Crystal  Space group  Theory  Remark  Result
ordered Cs1.5K0.5Se  P-4m2  r²SCAN+rVV10  -  energy offset between the first and second valence bands 0.04 eV
V5C2  C2/c  r2SCAN meta-GGA  metallic, and in good metals electrons carry most of the heat  electronic thermal conductivity LσT at 300 K (Wiedemann–Franz) 9.8 W m-1 K-1; bulk/shear modulus ratio 2.07; longitudinal sound velocity 8.33 km/s; speed of sound (transverse waves) 4.51 km/s; average acoustic velocity 5.04 km/s; Θ_D 683 K; minimum phonon thermal conductivity 2.0 W m-1 K-1
GaIrNb  P-6m2  r2SCAN meta-GGA  -  average net Bader charge per Nb atom 1.25 e; average net Bader charge per Ir atom -1.35 e; average net Bader charge per Ga atom 0.09 e
C13H6F5N  P-1  r²SCAN+rVV10 shifted to the HSE06 gap  -  calculated absorption onset relative to the band gap 0.04 eV; absorption threshold for vertical transitions at α = 10 μm⁻¹ 3.20 eV; α_dir(589 nm) 0.00 per μm; ideal solar cell efficiency for a 0.5 μm thick absorber with direct absorption only 3.1 %
C12H24N3O12Sm  R3  HSE06 hybrid DFT  4f levels left out  calculated band gap 6.62 eV
BaMgTe2  Pnma  r²SCAN+rVV10 shifted to the HSE06 gap  -  real part of the refractive index for E ∥ a at 589 nm 2.77; refractive index along the b axis at 589 nm 2.66; c-axis refractive index at 589 nm 2.70
TiIrZn3  P21/m  r2SCAN meta-GGA  -  lightness (L*) 80; CIELAB a* (+ red, − green) 0.00; b* 2; chroma in the CIE L*a*b* colour space 2
AgCr2CuO4  P-6m2  r²SCAN+U  -  average Bader volume per Ag atom 17.7 Å³; average Bader volume per Cu atom 14.2 Å³; average Bader volume per Cr atom 7.7 Å³; average Bader volume per O atom 11.1 Å³